[BLYP+U] rhombohedral NaGdSe2 (space group R-3m, No. 166): cell volume per atom = 28.1 Å^3/atom
[r²SCAN] monoclinic PdPt7Ge2 (space group Cm, No. 8): formation energy from the elements = -0.25 eV atom⁻¹
[PET-OMAD-S (machine-learned potential)] YGaH6 (space group R-3m), +1% biaxial strain in the (0001) plane: lowest ω_opt(Γ) (< 0 if imaginary) = -130.7 cm^-1
[LDA+SOC] cubic SrPbFeNbO6 (space group F-43m, No. 216) (remark: not the ground state): magnetic moment per atom = 0.41 μB/atom
[OFR2] Pd3B (space group P6322): density of electronic states g(E) within roughly 0.2 eV on either side of the Fermi level = 0.343 states/eV per atom
[PBEsol] CsHgInBr6 (space group P312) (remark: doubtful): direction-averaged hole mass m_h (harmonic mean) = 3.222 m_e
[MVS] cubic K3TeO4Cl (space group P-43m, No. 215): conduction-band effective mass = 0.73 m_e
[BEEF-vdW] orthorhombic Ca2CdTe2S (space group Immm, No. 71): formation energy from the elements = -1.33 eV atom⁻¹
[PET-OMat-S (machine-learned potential)] tetragonal ordered Mg0.5Cd0.5Se (space group P-4m2, No. 115): cell volume per atom = 28.4 Å^3/atom
[SevenNet-l3i5 (machine-learned potential)] PbB2ZrSO5 (space group P1): formation energy from the elements = -2.19 eV atom⁻¹
[HISS] monoclinic ordered Sn0.25Ge0.75Se0.25Te0.75 (space group Pm, No. 6), -0.5% biaxial strain in the (001) plane: theoretical minimum direct band gap = 0.985 eV
[PET-OMat-S (machine-learned potential)] cubic TiP (space group Fm-3m, No. 225), on the lattice of AlP (remark: without LO-TO splitting): maximum zone-center phonon frequency (no LO-TO splitting) = 320 cm^-1
[r²SCAN] orthorhombic ordered SnS0.4Se0.6 (space group Immm, No. 71): formation energy from the elements = -0.41 eV atom⁻¹
[r²SCAN-L] hexagonal CaMg6Y (space group P-6m2, No. 187): formation energy from the elements = -0.07 eV atom⁻¹
[PBEsol] trigonal InGaNAs (space group P3m1, No. 156): bulk elastic modulus = 88 GPa
[WC] Fe5Ga (space group Cmmm), -1.6% biaxial strain in the (001) plane: magnetic moment per atom = 1.85 μB/atom